Simulation summary

At the r²SCAN level, the (100) surface of CoNiGeSi (space group P21) (4.5 Å film) (remark: doubtful: it includes the strain energy of another functional's geometry) shows a surface energy of 1.0 J/m2.